Calculated properties

A (010)-oriented surface of SnGeO4 (Cmmm, #65) (atoms: as cut) was studied in r²SCAN+rVV10, where its ionization potential (semilocal DFT) equals 7.80 eV and its χ (semilocal DFT) equals 5.95 eV.

A (001)-oriented surface of Ra3Er2O5I2 (I4/mmm, #139) was studied in DFT-r2SCAN (remark: 4f levels left out), where its ionization potential (semilocal DFT) equals 6.60 eV and its χ (semilocal DFT) equals 2.10 eV.